Simulation summary

Ge5Si3C6 (space group P1), neutral Ge interstitial, 28-atom cell, from the pure elements; MACE-MPA-0 (machine-learned potential); defect formation energy 3.1 eV
AgAuSn (space group F$\bar{4}$3m), neutral Sn self-interstitial (Sn$_{\mathrm{i}}$), 24-atom host supercell, chemical potentials taken from the elemental phases; HSE06 (remark: doubtful: it includes the strain energy of another functional's geometry); defect formation energy 1.1 eV
ordered AlP$_{0.25}$As$_{0.75}$ (space group R3m), neutral Al monovacancy (V$_{\mathrm{Al}}$) (site 1 of 4), 32-atom host supercell, chemical potentials taken from the elemental phases; PET-OMat-S (machine-learned potential); defect formation energy 4.6 eV
In$_2$GaAl$_3$P$_6$ (space group Pm), neutral Al monovacancy (V$_{\mathrm{Al}}$) (site 1 of 3), 24-atom host supercell, chemical potentials taken from the elemental phases; mBEEF (remark: doubtful: it includes the strain energy of another functional's geometry); defect formation energy 5.4 eV
BaNbNiAs$_2$ (space group I$\bar{4}$m2), neutral As monovacancy (V$_{\mathrm{As}}$), 25-atom host supercell, chemical potentials taken from the elemental phases; PBEsol; defect formation energy 3.0 eV
BaYB$_{12}$ (space group Fm$\bar{3}$m), neutral Y self-interstitial (Y$_{\mathrm{i}}$), 56-atom host supercell, chemical potentials taken from the elemental phases; MS0 (remark: doubtful: it includes the strain energy of another functional's geometry); defect formation energy 4.8 eV
LiCaN (space group P4$_2$/mmc), neutral H interstitial (H$_{\mathrm{i}}$), 24-atom host supercell, chemical potentials taken from the elemental phases; MACE-MPA-0+D3(BJ) (machine-learned potential); defect formation energy -0.4 eV
Ca$_2$RhZn$_3$ (space group R$\bar{3}$m), neutral Rh-on-Ca antisite (Rh$_{\mathrm{Ca}}$), 24-atom host supercell, chemical potentials taken from the elemental phases; PET-OMAD-S (machine-learned potential); defect formation energy 0.3 eV